Computed values

CoTiRuO6 in P-31c by r2SCAN+U -> density of electronic states at ε_F 0.29 per eV per atom